[PBEsol] cubic Sc₂PtZn in Fm3̄m, (110) surface plane, thickness t = 6.9 Å: E_vac − E_F = 3.74 eV
[r2SCAN] cubic Au in Im3̄m, (110) surface plane, thickness t = 11.5 Å (remark: doubtful: it includes the strain energy of another functional's geometry): surface energy σ = 0.86 J/m²; vs expt.: Au (Fm-3m): mean surface energy = 1.37 J/m² (measurement temperature uncertain)
[PBE] fcc Pd, (001) surface plane, thickness t = 5.9 Å: DOS near E_F (about ±0.2 eV) = 2.258 states/eV per atom
[PBEsol] CsSrBr3 in Cm: mass density = 3.685 g/cc, avg. NN distance r_NN = 3.122 angstrom, lattice parameter along the a axis = 8.371 angstrom, b lattice parameter = 8.350 angstrom, lattice parameter c = 5.934 angstrom, lattice parameter β (conventional cell) = 90.62 degrees
[PBE] ScTiCo4 in F-43m, neutral Co vacancy, 24-atom cell (remark: doubtful): DOS near E_F (about ±0.4 eV) = 1.268 states/eV per atom, spin polarization around the Fermi energy = -36.63 %, net μ_spin per cell = 10.39 Bohr magnetons, largest local magnetic moment (spin contribution) = 1.072 Bohr magnetons
[PBEsol] trigonal ZrTiVN₃ in P3m1: bulk modulus B = 293 GPa
[PBE] tetragonal WMoN in I4₁md, (110) surface plane, thickness t = 7.5 Å: DOS near E_F (about ±0.2 eV) = 0.621 states/eV per atom
[PBE] zinc-blende CuCl in F-43m, (110) surface, 5.8 Å film (remark: doubtful: the cells may differ in a second way, such as a distortion that only some of them made, so their differences needn't come from the stated change): valence band maximum below the vacuum level = 5.37 eV
[PBE] tetragonal ordered Zn₀.₂₅Cd₀.₂₅Hg₀.₅S in P4̄2m: bulk modulus B = 56 GPa
[PBEsol] alpha-NaFeO2-type KBiS₂, (112̄0) surface plane, thickness t = 10.2 Å: avg. NN distance r_NN = 2.802 angstrom, distance between the top and bottom atomic planes of the slab = 8.609 angstrom, minimum nearest-neighbour distance = 2.617 angstrom
[PBEsol] trigonal GeSi₂ in P3̄m1, neutral V_Ge, biaxial ε_∥ = +1% in (0001) ({111} in cubic indices), 24 atoms/cell: average outward movement of the atoms coordinating the defect site = -0.222 angstrom, maximum host-atom displacement = 0.450 angstrom
[PBE+D3(BJ)] monoclinic ordered InSe₀.₅S₀.₅ in P2₁/m: mean layer spacing = 4.114 angstrom